FeSi3P5 (P1) by r2SCAN+rVV10 => highest magnetic moment on any atom 0.63 μ_B, saturation magnetic polarisation Js 0.07 T, spin polarization ratio at the Fermi energy (absolute value) 33 %, FM stabilisation energy against the most favourable competing order 7 meV per magnetic atom
ordered Hf0.5Ti0.5Mn2 (F-43m) by DFT (PBEsol) => highest magnetic moment on any atom 0.66 μ_B, saturation magnetic polarisation Js 0.36 T, spin polarization ratio at the Fermi energy (absolute value) 28 %, FM stabilisation energy against the most favourable competing order 14 meV per magnetic atom
Sn2AlCuO6 (Pc) by r2SCAN+rVV10 => highest magnetic moment on any atom 0.07 μ_B, saturation magnetic polarisation Js 0.01 T, spin polarization ratio at the Fermi energy (absolute value) 60 %
IrLa2CaO6 (P-1) by DFT (r2SCAN) => highest magnetic moment on any atom 0.48 μ_B, saturation magnetic polarisation Js 0.00 T, FM stabilisation energy against the most favourable competing order -2 meV per magnetic atom
Mn3Sc5Ca (P-1) by DFT (r2SCAN) => highest magnetic moment on any atom 3.71 μ_B, saturation magnetic polarisation Js 0.00 T, spin polarization ratio at the Fermi energy (absolute value) 0.00 %, FM stabilisation energy against the most favourable competing order -103 meV per magnetic atom
AgNiCa2 (C2/m) by DFT (r2SCAN) (remark: the magnetic order is undecided) => highest magnetic moment on any atom 0.20 μ_B, saturation magnetic polarisation Js 0.01 T, spin polarization ratio at the Fermi energy (absolute value) 13 %, FM stabilisation energy against the most favourable competing order 0.0 meV per magnetic atom
TaHf2MnN5 (P1) by DFT (r2SCAN) => highest magnetic moment on any atom 3.70 μ_B, saturation magnetic polarisation Js 0.00 T, FM stabilisation energy against the most favourable competing order -122 meV per magnetic atom
TcCrSr2O6 (R-3) by r2SCAN+U => highest magnetic moment on any atom 2.27 μ_B, saturation magnetic polarisation Js 0.10 T, spin polarization ratio at the Fermi energy (absolute value) 100 %, FM stabilisation energy against the most favourable competing order -216 meV per magnetic atom
Sr7Cu4Tc6O21 (C2/m) by r2SCAN+U => highest magnetic moment on any atom 1.48 μ_B, saturation magnetic polarisation Js 0.00 T, FM stabilisation energy against the most favourable competing order -419 meV per magnetic atom
MnNiCs2O4 (P2) by r2SCAN+U (remark: the magnetic order is undecided) => highest magnetic moment on any atom 3.56 μ_B, saturation magnetic polarisation Js 0.24 T, FM stabilisation energy against the most favourable competing order -95 meV per magnetic atom
Mn6SiB2 (P-6) by DFT (r2SCAN) => highest magnetic moment on any atom 3.00 μ_B, saturation magnetic polarisation Js 0.75 T, spin polarization ratio at the Fermi energy (absolute value) 72 %, FM stabilisation energy against the most favourable competing order 18 meV per magnetic atom
VMn4O10 (P42/mnm) by r2SCAN+U => highest magnetic moment on any atom 2.63 μ_B, saturation magnetic polarisation Js 0.00 T, FM stabilisation energy against the most favourable competing order -8 meV per magnetic atom